First-principles data

According to B2GP-PLYP-D3(BJ)//ωB97X-D3(BJ), the gas-phase dissociative electron attachment e⁻ + Sc(OEt)3 → Sc(OEt)2⁻ + OEt (remark: not checked against measurements; a structure keeps a stray imaginary mode) has a thermochemical threshold at 0 K of 4.30 eV.